Calculated properties

monoclinic ZrO2 (P2_1/c, #14), defect pair of an O vacancy and a substitutional Nb impurity at the Zr site, charge -2, spin 1/2, on the O site with 4 Zr at a mean 2.21 Å, about C1 symmetry, nucleus: Zr with 7 O at 2.05 to 2.28 Å, 3.47 Å from the atom with the most spin by DD-PBE0 on HSE06 geometries (remark: hardly checked against measurements for such a metal; the isotropic part lacks core polarization) -> anisotropic component (A∥ − A_iso)/2 of the ⁹¹Zr hyperfine tensor 0.50 MHz